Computed values

Within PBE, rhombohedral Cs₂FBr [#166] is found to have a lowest zone-center optical phonon frequency (negative if imaginary) of 40.23 cm^-1 and a one-third of the trace of the high-frequency dielectric tensor of 2.493. Within PBEsol, anti-CdCl2-type Cs₂O (-2.4% biaxial strain in the (0001) plane) is found to have a lowest zone-center optical phonon frequency (negative if imaginary) of 50.78 cm^-1, a one-third of the trace of the high-frequency dielectric tensor of 4.777 and a static refractive index n(0) averaged over directions of 2.186. Within PET-MAD-S 1.6 (machine-learned potential), AlB2-type YB2 [P6/mmm] (-1% biaxial strain in the (0001) plane) is found to have a lowest zone-center optical phonon frequency (negative if imaginary) of 321.5 cm^-1. Within MEAM (force field), orthorhombic CoFeMn₂ [#25] is found to have a lowest zone-center optical phonon frequency (negative if imaginary) of 111.6 cm^-1. In2PAs [P-4m2] (+1% uniaxial strain along [001]) was studied in LDA, where its lowest zone-center optical phonon frequency (negative if imaginary) equals 56.83 cm^-1. Within SevenNet-l3i5 (machine-learned potential), BaAl2ZrO6 [I-42m] is found to have a lowest zone-center optical phonon frequency (negative if imaginary) of -200.4 cm^-1. Within SevenNet-l3i5 (machine-learned potential), tetragonal ZnLaSbS [#129] (remark: doubtful: it relaxed to a cell whose proportions differ from the given one's by over 8%) is found to have a lowest zone-center optical phonon frequency (negative if imaginary) of 43.30 cm^-1. Within PET-MAD-S 1.6 (machine-learned potential), rocksalt RbF [#225] (-3% biaxial strain in the (110) plane, other dimensions held) is found to have a lowest zone-center optical phonon frequency (negative if imaginary) of 177.3 cm^-1. Within PET-OMat-S (machine-learned potential), wurtzite MgO [P63mc] is found to have a lowest zone-center optical phonon frequency (negative if imaginary) of 185.2 cm^-1. monoclinic ordered YSc₁.₅In₀.₅N₃ [#8] was studied in SevenNet-0 (machine-learned potential), where its lowest zone-center optical phonon frequency (negative if imaginary) equals 108.6 cm^-1. Within MACE-MPA-0 (machine-learned potential), InBNAs [R3m] is found to have a lowest zone-center optical phonon frequency (negative if imaginary) of 80.07 cm^-1. Within PBE, trigonal LuLaO₃ [#156] (-1.6% biaxial strain in the (0001) plane) is found to have a lowest zone-center optical phonon frequency (negative if imaginary) of 94.20 cm^-1. trigonal Te [#154] (+1.6% uniaxial strain along [11-20]) was studied in LDA, where its lowest zone-center optical phonon frequency (negative if imaginary) equals 80.46 cm^-1. monoclinic ordered Ga₀.₇₅Al₀.₂₅As [#8] was studied in GFN1-xTB (tight binding), where its lowest zone-center optical phonon frequency (negative if imaginary) equals 45.09 cm^-1. Within PBEsol, trigonal Al₅InAs₆ [#156] (+3.6% shear strain between [1-100] and [11-20]) is found to have a lowest zone-center optical phonon frequency (negative if imaginary) of 34.97 cm^-1. Within r2SCAN+D3(BJ), rhombohedral InSbSe₃ [#160] (+1.5% biaxial strain in the (0001) plane) is found to have a lowest zone-center optical phonon frequency (negative if imaginary) of 44.17 cm^-1.